Computed values

When an O atom (bonded to 3 In and 1 Zn; 3.47 Å from the defect) at interstitial H (charge +1; as a hydroxyl; nearest metals In at 2.3 Å, In at 2.5 Å, In at 2.6 Å, Ga at 2.6 Å and In at 3.2 Å) in a-In–Ga–Zn–O with cation ratio In:Ga:Zn = 5:1:3 is calculated with DFT (r2SCAN) (remark: not checked against measurements; a learned potential made the glass; without the cell's charged background, about 0.2 eV higher per unit of positive charge; with the core hole its sign may differ), the initial-state O 1s binding-energy shift (relative to its element's mean in the defect-free film) is 0.17 eV and the initial-state O 1s binding-energy shift (relative to the same atom without the defect) is 0.08 eV.

When an O atom (bonded to 2 In and 2 Zn; 3.66 Å from the defect) at an O vacancy holding one H (charge +1; as H on metal; the missing O was bonded to 1 In and 3 Zn; nearest metals Zn at 1.6 Å, Zn at 2.3 Å, In at 2.3 Å, Zn at 2.9 Å and Zn at 3.6 Å) in amorphous In-Zn-O with In:Zn = 1:2 is calculated with DFT (r2SCAN) (remark: not checked against measurements; a learned potential made the glass; includes a lasting rearrangement of the glass; without the cell's charged background, about 0.2 eV higher per unit of positive charge; with the core hole its sign may differ), the initial-state O 1s binding-energy shift (relative to its element's mean in the defect-free film) is -0.44 eV and the initial-state O 1s binding-energy shift (relative to the same atom without the defect) is -0.16 eV.

We ran DFT (r2SCAN) on an O atom (bonded to 1 In and 3 Zn; 2.80 Å from the defect) at an O vacancy holding two H (charge 0; as two H on metals; the missing O was bonded to 2 In and 2 Zn; nearest metals Zn at 1.8 Å, Zn at 2.0 Å, In at 2.2 Å, Ga at 3.4 Å and Ga at 3.5 Å) in a-InGaZnO$_{4}$ obtained at a quenching rate of 270 K ps⁻¹ (remark: not checked against measurements; a learned potential made the glass; includes a lasting rearrangement of the glass; with the core hole its sign may differ) and found that its initial-state O 1s binding-energy shift (relative to its element's mean in the defect-free film) is 0.29 eV and its initial-state O 1s binding-energy shift (relative to the same atom without the defect) is 0.16 eV.

When an O atom (bonded to 1 Ga and 2 Zn; 3.63 Å from the defect) at interstitial H (charge -1; as H on metal; nearest metals Ga at 1.7 Å, Ga at 1.7 Å, Ga at 2.8 Å, Ga at 3.1 Å and Zn at 3.3 Å) in amorphous In-Ga-Zn oxide (In:Ga:Zn = 2:1:1) is calculated with DFT (r2SCAN) (remark: not checked against measurements; a learned potential made the glass; usually not the lowest form at this charge; without the cell's charged background, about 0.2 eV higher per unit of positive charge; with the core hole its sign may differ), the initial-state O 1s binding-energy shift (relative to its element's mean in the defect-free film) is -0.44 eV and the initial-state O 1s binding-energy shift (relative to the same atom without the defect) is 0.09 eV.

When an O atom (bonded to 3 Ga; 2.33 Å from the defect) at an O vacancy holding two H (charge 0; as two H on metals; the missing O was bonded to 4 Ga; nearest metals Ga at 1.8 Å, Ga at 2.1 Å, Ga at 2.2 Å, Ga at 2.3 Å and Ga at 3.2 Å) in Ga$_{2}$O$_{3}$ (amorphous) is calculated with DFT (r2SCAN) (remark: not checked against measurements; a learned potential made the glass; with the core hole its sign may differ), the initial-state O 1s binding-energy shift (relative to its element's mean in the defect-free film) is 0.51 eV and the initial-state O 1s binding-energy shift (relative to the same atom without the defect) is 0.18 eV.

We ran DFT (r2SCAN) on an O atom (bonded to 2 In and 2 Zn; 2.70 Å from the defect) at interstitial H (charge -1; as a hydroxyl; nearest metals Ga at 2.4 Å, Zn at 2.4 Å, Zn at 2.6 Å, Zn at 2.7 Å and Zn at 2.9 Å) in a-In–Ga–Zn–O with cation ratio In:Ga:Zn = 2:1:2 (remark: not checked against measurements; a learned potential made the glass; metals trap two of the electrons, and in HSE06 such forms are almost never as stable as charge +1; includes a lasting rearrangement of the glass; without the cell's charged background, about 0.2 eV higher per unit of positive charge; with the core hole its sign may differ) and found that its initial-state O 1s binding-energy shift (relative to its element's mean in the defect-free film) is 0.22 eV and its initial-state O 1s binding-energy shift (relative to the same atom without the defect) is 0.03 eV.

We ran DFT (r2SCAN) on an O atom (bonded to 3 In and 1 Zn; 3.24 Å from the defect) at interstitial H (charge -1; as H on metal; nearest metals In at 1.9 Å, In at 2.0 Å, Zn at 2.5 Å, Ga at 2.7 Å and Zn at 3.1 Å) in amorphous In-Ga-Zn oxide (In:Ga:Zn = 2:2:1) (remark: not checked against measurements; a learned potential made the glass; usually not the lowest form at this charge; includes a lasting rearrangement of the glass; without the cell's charged background, about 0.2 eV higher per unit of positive charge; with the core hole its sign may differ) and found that its initial-state O 1s binding-energy shift (relative to its element's mean in the defect-free film) is 0.38 eV and its initial-state O 1s binding-energy shift (relative to the same atom without the defect) is 0.23 eV.

When an O atom (bonded to 2 Ga and 1 Zn; 3.21 Å from the defect) at an O vacancy (charge +2; the missing O was bonded to 2 In and 2 Zn; nearest metals Zn at 1.7 Å, In at 2.6 Å, Ga at 3.0 Å, Zn at 3.1 Å and Zn at 3.2 Å) in a-In–Ga–Zn–O with cation ratio In:Ga:Zn = 1:1:2 is calculated with DFT (r2SCAN) (remark: not checked against measurements; a learned potential made the glass; includes a lasting rearrangement of the glass; without the cell's charged background, about 0.2 eV higher per unit of positive charge; with the core hole its sign may differ), the initial-state O 1s binding-energy shift (relative to its element's mean in the defect-free film) is 0.13 eV and the initial-state O 1s binding-energy shift (relative to the same atom without the defect) is 0.06 eV.